α-Sn (space group #227), external pressure of 1 GPa | DFT-HSE06 | density of states within about 0.2 eV of the Fermi energy 0.008 states/eV per atom